crystal & symmetry & case & theory & remark & result & experimental value \\
\hline
FePd$_{2}$Pt & P4/mmm & - & HSE12 & - & mean atomic volume 14.5 Å³ per atom & - \\
MgY$_{2}$S$_{3}$ & P$\bar{3}$m1 & - & GGA-PBEsol & without LO-TO splitting & maximum zone-center phonon frequency (no LO-TO splitting) 347 cm^-1 & - \\
YAuAl$_{2}$ & Cmcm & - & GGA-PBEsol & - & Debye temperature from elastic wave velocities 357.8 K & - \\
Cu$_{4}$TaNb$_{3}$O$_{12}$ & C2 & - & r2SCAN meta-GGA & - & E$_{form}$ -2.18 eV per atom & - \\
Y3RuZn2 & P4/mmm & - & BEEF-vdW & - & E$_{form}$ -0.41 eV per atom & - \\
CsKBe$_{2}$Br$_{6}$ & Cm & under biaxial strain of +1.5% in the (100) plane & GGA-PBEsol & - & mean atomic volume 32.1 Å³ per atom & - \\
ScCu$_{4}$Al & F$\bar{4}$3m & - & HSEsol & - & calculated bandgap 0.00 eV & - \\
Sr$_{2}$CaSbCl$_{3}$ & P4/mmm & - & GGA-PBEsol & - & electron band mass 0.43 mₑ & - \\
K5AgO2Po & P4/mmm & - & LMBJ & - & calculated bandgap 2.96 eV & - \\
MgCdO2 & I-42d & - & MVS & - & m$_{h}$* (harmonic average over directions) 1.082 mₑ & - \\
Zr$_{4}$Pt$_{4}$PbGeSn$_{2}$ & Cm & - & GGA-PBEsol & doubtful & total (electronic + ionic) dielectric constant 21.7 & - \\
Cs2SrCdBr6 & Fm-3m & - & HSE06 hybrid DFT & - & E$_{form}$ -1.83 eV per atom & - \\
Na$_{3}$Ba$_{3}$P$_{2}$Sb & P$\bar{6}$2m & - & r2SCAN meta-GGA & - & mean atomic volume 30.5 Å³ per atom & - \\
MgInAlO4 & Imma & - & DFT-LDA & - & calculated bandgap 2.69 eV & - \\
SrZrAu2 & P4/mmm & - & MS0 & - & average DOS within approximately ±0.2 eV of the Fermi level 0.717 states/eV per atom; average Fermi velocity 3.996 10⁵ m/s & - \\
TaW$_{7}$ & P4/mmm & - & HSE06 hybrid DFT & - & bulk modulus B$_{0}$ 315 GPa & - \\
Cd$_{6}$SnO$_{8}$ & Fm$\bar{3}$m & - & r2SCAN meta-GGA & - & calculated bandgap 0.57 eV & - \\
Pb$_{2}$FeO$_{2}$F$_{2}$ & I4/mmm & - & HSE06 hybrid DFT & - & elastic stiffness constant C$_{44}$ 26.14 GPa; largest local magnetic moment (spin contribution) 3.596 μ_B; ν$_{H}$ 0.347; polycrystalline longitudinal sound velocity 4.198 km s⁻¹; isotropic aggregate V$_{S}$ 2.031 km s⁻¹; Debye temperature from elastic wave velocities 271.5 K & - \\
MgScAuPt & P4mm & - & r2SCAN meta-GGA & - & mean atomic volume 17.7 Å³ per atom & - \\
HfWO$_{4}$ & I4$_{1}$md & - & HSE06 hybrid DFT & doubtful & calculated bandgap 0.70 eV & - \\
GaAl5P5As & Cm & -1% biaxial strain in the (001) plane & GGA-PBEsol & - & wavenumber of the lowest-lying optical phonon at the Brillouin zone centre (negative if imaginary) 78.03 cm^-1; ε$_{∞}$ (isotropic average) 8.867; mean long-wavelength refractive index 2.978 & - \\
titanium & P6/mmm & under uniaxial strain of +0.75% in the [0001] direction & SCAN & - & average DOS within approximately ±0.2 eV of the Fermi level 0.862 states/eV per atom; average Fermi velocity 2.330 10⁵ m/s; strain energy 0.482 meV per atom; uniaxial stress (+ tensile, − compressive) 1.886 GPa & - \\
L10 FeCo & P4/mmm & - & rVV10 & - & total magnetic moment per atom 2.24 μB/atom & FeCo (CsCl type (B2), Pm-3m): saturation moment per atom 2.35 μB (atomically ordered) \\
Ga$_{2}$AlInP$_{4}$ & Cm & - & GGA-PBEsol & doubtful & ε$_{∞}$ (isotropic average) 12.52; mean long-wavelength refractive index 3.539 & - \\